Computed values

r2SCAN run on TiNbSn in #63 finished: largest atomic moment = 0.47 μB, magnetisation = 0.00 T, size of the spin polarisation at Fermi level = 0.00 %, lead of parallel spins over the best other order = -7 meV per magnetic atom